Computed values

hexagonal Pd2Na (P63/mmc), -2.4% biaxial strain in the (0001) plane | PET-MAD-S 1.6 (machine-learned potential) | E_strain 12.10 meV atom⁻¹ | direction-averaged in-plane stress σ_ip (positive for tension) -4.825 GPa
MoSeTe, atomically thin sheet, -1.5% biaxial strain in its plane | AM05 | E_strain 6.540 meV atom⁻¹ | avg. in-plane σ_2D (tension > 0) -2.124 N/m